Within transition-state theory on r2SCAN+rVV10, the reaction HfCp(NMe2)3 → Hf(C5H5)(NMe2)2* + NMe2* (HfCp(NMe2)3 = (cyclopentadienyl)tris(dimethylamido)hafnium) at a full inhibitor layer of isopropanol (bound by iPrOH → C3H7O* + ½ H2; 4.0 per nm²) on bare W(110) (1.48 nm² cell, gas at 10 Pa) (remark: not checked against measurements; a product has no bond to the surface, and might desorb; the product can fall back, so it assumes a further step that takes 1 s; with estimated vibrations) is found to have a base-10 logarithm of the per-site net rate in s⁻¹ at 150 °C, assuming no competing reactions of -34.5, a base-10 logarithm of the per-site net rate in s⁻¹ at 250 °C, assuming no competing reactions of -29.6 and a base-10 logarithm of the per-site net rate in s⁻¹ at 350 °C, assuming no competing reactions of -27.8.

m-ZrO2(-111) with 4.5 bridging OH nm⁻², after F substitution of 1.5 OH nm⁻² (1.33 nm² cell) was studied in r2SCAN+rVV10, where its number of back bonds broken in the simulation cell equals 0.0.

Within PBEsol on rescaled r2SCAN geometries, a free-standing [110] nanowire (d = 1.29 nm) of NbAs (I4_1md) (36 atoms per repeat, as Nb18As18, 300 K, current along the wire) (remark: not checked against measurements; partly reconstructed from the ideal cut; the k-mesh may miscount a channel) is found to have a G_ball (ΔE_F = -0.2 eV) of 5.54 G₀, a G_ball (ΔE_F = -0.1 eV) of 5.44 G₀, a G_ball (ΔE_F = +0.1 eV) of 4.03 G₀ and a G_ball (ΔE_F = +0.2 eV) of 4.29 G₀.

LiTaO3 (R3c) (LiNbO3-type structure, in tension along [2-1-10], other stresses relaxed) was studied in r2SCAN, where its smallest Christoffel matrix eigenvalue ρv² over all directions at 7.5% tensile strain equals 24.9 GPa.

Zinc on the silicon site (Zn(Si)) in HfSiO4 (I4_1/amd) was studied in r2SCAN (remark: the spin is unsure), where its unpaired electron number in the q = 0 state equals 2, its unpaired electron number in the q = -1 state equals 1 and its unpaired electron number in the q = -2 state equals 0.0.

The reaction B(CH3)3(g) → B(CH3)2* + CH3* (dissociative adsorption; B(CH3)2 goes to the C atom and CH3 to the Si atom) at an atom of a step's edge and a top atom bonded to it (bare C and bare Si) on otherwise H-terminated 4H-SiC(0001) with bilayer steps (2.62 nm² cell) was studied in HSE06-D3(BJ)//r2SCAN+rVV10 (remark: not checked against measurements), where its pre-reaction adsorption energy, negative when bound equals -0.57 eV and its reaction energy relative to the separated reactants equals -2.66 eV.

the gas-phase reaction CH2CNH → CH2CN + H was studied in a collision-limit estimate on PBE0-D3(BJ) with Lindemann falloff (remark: not checked against measurements), where its log k upper limit (base 10, k in s⁻¹) at 300 °C and 100 Pa N2 equals -12.4.

Within r2SCAN+rVV10, the reaction P-O + H2 → P-H + H-O of one molecule with one P-O bond in BPSG with an atomic ratio B:P:Si = 3:2:14 (modeled as Si28B6P4O75) (at one 1.56 Å bond picked as typical, with the attacked P bonded to 4 O, and the leaving O to 1 P and 1 Si at an angle of 143° to the bond, with the molecule beside it, before it reacts) (remark: the glass is a bond-switching model) is found to have a QTAIM charge of the attacked P center of 3.78 e, a Bader charge q(O) of the leaving atom of -1.62 e, an atoms-in-molecules (AIM) net charge of the molecule's attacking hydrogen of -0.01 e and a transferred-H Bader charge of 0.01 e.